DFT results

SrCaCl$_2$ (R$\bar{3}$m, rhombohedral) by optB86b-vdW -> theoretical energy gap 0.00 eV
ZrTi$_5$Sn$_2$ (I4/mmm, tetragonal) by GGA-PBEsol -> DOS near E$_F$ (about ±0.4 eV) 1.369 states/eV per atom, G$_{VRH}$ 42.01 GPa, aggregate Young's modulus Y (VRH) 112.8 GPa, highest Gamma-point phonon wavenumber of the calculated cell 268.9 cm-1, Poisson's ratio (Voigt–Reuss–Hill average) 0.342, longitudinal sound speed in the polycrystalline material 5.175 km s⁻¹
CsLiOsO$_4$ (I$\bar{4}$, tetragonal) by r2SCAN+D3(BJ) -> formation energy -1.48 eV per atom
K$_5$CuSbAs (R3m, rhombohedral) by GGA-PBEsol -> elastic tensor component C$_{33}$ 48.18 GPa, elastic tensor component C$_{44}$ 1.97 GPa, Poisson's ratio (Voigt–Reuss–Hill average) 0.348